Calculated properties

Cs6AlSb3 (P63/m)
functional: PBE
density: 3.54 g/cm^3
ΔE vs. competing phases: 17 meV atom⁻¹
atomization energy per atom: 2.00 eV atom⁻¹
total density of states (TDOS) at E<sub>F</sub>: 0.48 per eV per atom

tetragonal BaLa<sub>2</sub>CoS<sub>5</sub> (barium lanthanum cobalt sulfide) (I4/mcm)
functional: r2SCAN
density: 4.86 g/cm^3
ΔE vs. competing phases: -22 meV atom⁻¹
atomization energy per atom: 5.35 eV atom⁻¹

Ag2TiIn (I4/mmm)
functional: r2SCAN
density: 8.65 g/cm^3
atomization energy per atom: 3.23 eV atom⁻¹
total density of states (TDOS) at E<sub>F</sub>: 0.40 per eV per atom

monoclinic Pb<sub>3</sub>(AsO<sub>4</sub>)<sub>2</sub> (Cm)
functional: PBE
density: 7.11 g/cm^3
ΔE vs. competing phases: 27 meV atom⁻¹
atomization energy per atom: 4.34 eV atom⁻¹
experimental value: Pb3(AsO4)2 (phase not stated): density 7.8 g/cm³ (given as specific gravity)

orthorhombic NdMnReO<sub>6</sub> (neodymium manganese rhenium oxide) (Pna2<sub>1</sub>)
functional: r2SCAN+U
density: 7.11 g/cm^3
ΔE vs. competing phases: -28 meV atom⁻¹

CuSbF5 (P21)
functional: r2SCAN
density: 4.22 g/cm^3
ΔE vs. competing phases: 26 meV atom⁻¹
atomization energy per atom: 3.73 eV atom⁻¹

ilmenite-type LiTaO<sub>3</sub>
functional: PBE
density: 6.78 g/cm^3
ΔE vs. competing phases: 37 meV atom⁻¹
atomization energy per atom: 6.49 eV atom⁻¹
experimental value: LiTaO3 (trigonal, R3c): density 7.45 g/cm³ (single crystal, 298 K)

Zn2NI (I-42d)
functional: r2SCAN
density: 5.76 g/cm^3
ΔE vs. competing phases: 23 meV atom⁻¹
atomization energy per atom: 2.57 eV atom⁻¹

NiAs-type MgO (P6<sub>3</sub>/mmc)
functional: r2SCAN+U
density: 3.55 g/cm^3
experimental value: MgO (Fm-3m): density 3.58 g/cm³ (Irtran 5)

Sr2TiReO6 (I4/m)
functional: r2SCAN+U
density: 6.85 g/cm^3
total density of states (TDOS) at E<sub>F</sub>: 0.05 per eV per atom

LaReN2 (I-42d)
functional: PBE
density: 9.97 g/cm^3
atomization energy per atom: 6.06 eV atom⁻¹
total density of states (TDOS) at E<sub>F</sub>: 0.65 per eV per atom

cubic SrCaSi (strontium calcium silicide) (F-43m)
functional: r2SCAN+rVV10
density: 2.58 g/cm^3
ΔE vs. competing phases: 74 meV atom⁻¹
atomization energy per atom: 3.48 eV atom⁻¹

trigonal Cu<sub>4</sub>Mg<sub>5</sub>S<sub>7</sub> (copper magnesium sulfide) (P-3m1)
functional: r2SCAN
density: 3.83 g/cm^3
ΔE vs. competing phases: 46 meV atom⁻¹
atomization energy per atom: 3.88 eV atom⁻¹

orthorhombic MoFeB (molybdenum iron boride) (Pnma), treated as non-magnetic
functional: r2SCAN
density: 8.87 g/cm^3
atomization energy per atom: 5.69 eV atom⁻¹
total density of states (TDOS) at E<sub>F</sub>: 1.04 per eV per atom

triclinic NaTl<sub>2</sub>Fe<sub>3</sub>O<sub>6</sub> (sodium thallium iron oxide) (P1)
functional: r2SCAN
density: 5.60 g/cm^3
atomization energy per atom: 4.45 eV atom⁻¹

tetragonal Fe<sub>2</sub>CoPtN (iron cobalt platinum nitride) (P4/mmm)
functional: r2SCAN
density: 11.19 g/cm^3
ΔE vs. competing phases: 22 meV atom⁻¹
atomization energy per atom: 5.11 eV atom⁻¹
total density of states (TDOS) at E<sub>F</sub>: 0.55 per eV per atom